Calculated properties

Y₂SnSe₄ (space group C2/m, monoclinic) was studied in r2SCAN, where its formation energy per atom equals -1.65 eV atom⁻¹.
Lu3Zr (space group Pm-3m) was studied in LDA, where its formation energy per atom equals 0.05 eV atom⁻¹.
Within LDA, Y₂TiNbGe₂ (space group P4̄m2, tetragonal) is found to have a formation energy per atom of -0.75 eV atom⁻¹.
SiSSe (space group I2₁2₁2₁, orthorhombic) was studied in PBEsol, where its formation energy per atom equals -0.53 eV atom⁻¹.
Within r²SCAN-L, Co₂Zn₂Ge (space group P3̄m1, trigonal) is found to have a formation energy per atom of -0.02 eV atom⁻¹.
L10 PtPd was studied in AM05, where its formation energy per atom equals -0.03 eV atom⁻¹.
ZnGaAsS (space group R3m) was studied in r2SCAN, where its formation energy per atom equals -0.69 eV atom⁻¹.
Within LDA, Sc₂Al₃AgSe₈ (space group Imm2, orthorhombic) is found to have a formation energy per atom of -1.04 eV atom⁻¹.
Within PBEsol, CsNdSe₂ (space group R3̄m, rhombohedral) is found to have a formation energy per atom of -1.68 eV atom⁻¹.
Within PET-OMat-S (machine-learned potential), Ga2Al2NSb3 (space group R3m) is found to have a formation energy per atom of 0.05 eV atom⁻¹.
Li₂GeSTe₂ (space group P3m1, trigonal) was studied in HSE06, where its formation energy per atom equals -0.50 eV atom⁻¹.
Pt₂AgCu₅ (space group P4/mmm, tetragonal) was studied in PET-OMat-S (machine-learned potential), where its formation energy per atom equals -0.08 eV atom⁻¹.
Within HSE06, ZrAgGa (space group C2/m, monoclinic) is found to have a formation energy per atom of -0.34 eV atom⁻¹.
Co₄Ti₃Al (space group Im3̄m, cubic) was studied in vdW-DF-cx, where its formation energy per atom equals -0.50 eV atom⁻¹.
Within SOGGA, V2W2CN3 (space group Pmm2) is found to have a formation energy per atom of -0.68 eV atom⁻¹.
ScPd2Zn2 (space group P-3m1) was studied in revTPSS, where its formation energy per atom equals -0.46 eV atom⁻¹.